First-principles data

- surface step CCHCCH₂O* + O* → CCHCCHO* + OH* on the (101̄1) face of ruthenium: harmonic transition-state theory on rev-vdW-DF2 (remark: this method missed its lab check on barriers) base-10 logarithm of the per-site forward rate constant in s⁻¹ at 200 °C and unit coverages -1.9, base-10 logarithm of the per-site forward rate constant in s⁻¹ at 300 °C and unit coverages 0.8, base-10 logarithm of the per-site forward rate constant in s⁻¹ at 400 °C and unit coverages 2.7, 300 °C reverse rate constant per site at unit coverages, log10(k/s⁻¹) 0.9